{"compound": "Sr2AgSc2Ge2VO12", "space_group": "Ibca", "method": "r2SCAN", "maximum over directions of the r2SCAN lattice thermal conductivity (LTC) at 300 K [W m-1 K-1]": 3.22}
{"compound": "Ba2SrAu2Al2O5", "space_group": "I212121", "system": "temperature: 300", "method": "r2SCAN", "maximum over directions of the r2SCAN lattice thermal conductivity (LTC) at 300 K [W m-1 K-1]": 0.86, "mean κ_lat at 300 K with no phonon–isotope scattering (r2SCAN phonon BTE) [W m-1 K-1]": 0.82, "four-phonon scattering rate of heat-carrying phonons normalized to their total rate at 300 K (Boltzmann equation, r2SCAN functional) [%]": 14.0, "r2SCAN BTE mean free path Λ50 at 50% thermal conductivity accumulation at 300 K [nm]": 2.3, "lattice thermal conductivity along the a axis at 300 K from the Boltzmann transport equation with r2SCAN [W m-1 K-1]": 0.84, "lattice thermal conductivity along the b axis at 300 K (BTE, r2SCAN) [W m-1 K-1]": 0.86}
{"compound": "Sn3Ta4O13", "space_group": "R3", "system": "temperature: 300", "method": "r2SCAN", "maximum over directions of the r2SCAN lattice thermal conductivity (LTC) at 300 K [W m-1 K-1]": 1.45, "mean κ_lat at 300 K with no phonon–isotope scattering (r2SCAN phonon BTE) [W m-1 K-1]": 1.33, "four-phonon scattering rate of heat-carrying phonons normalized to their total rate at 300 K (Boltzmann equation, r2SCAN functional) [%]": 20.4, "r2SCAN BTE mean free path Λ50 at 50% thermal conductivity accumulation at 300 K [nm]": 4.6, "lattice thermal conductivity along the a axis at 300 K from the Boltzmann transport equation with r2SCAN [W m-1 K-1]": 1.45, "lattice thermal conductivity along the b axis at 300 K (BTE, r2SCAN) [W m-1 K-1]": 1.45}
{"compound": "LaYO2(O2)", "space_group": "Cm", "method": "r2SCAN", "maximum over directions of the r2SCAN lattice thermal conductivity (LTC) at 300 K [W m-1 K-1]": 9.36}
{"compound": "LaMg2VN4", "space_group": "P3121", "system": "temperature: 300", "method": "r2SCAN", "maximum over directions of the r2SCAN lattice thermal conductivity (LTC) at 300 K [W m-1 K-1]": 3.21, "mean κ_lat at 300 K with no phonon–isotope scattering (r2SCAN phonon BTE) [W m-1 K-1]": 3.22, "four-phonon scattering rate of heat-carrying phonons normalized to their total rate at 300 K (Boltzmann equation, r2SCAN functional) [%]": 7.9, "r2SCAN BTE mean free path Λ50 at 50% thermal conductivity accumulation at 300 K [nm]": 46.7, "lattice thermal conductivity along the a axis at 300 K from the Boltzmann transport equation with r2SCAN [W m-1 K-1]": 3.20, "lattice thermal conductivity along the b axis at 300 K (BTE, r2SCAN) [W m-1 K-1]": 3.20}
{"compound": "Tl2AgAl3Si3O12", "space_group": "Cc", "method": "r2SCAN", "maximum over directions of the r2SCAN lattice thermal conductivity (LTC) at 300 K [W m-1 K-1]": 1.30}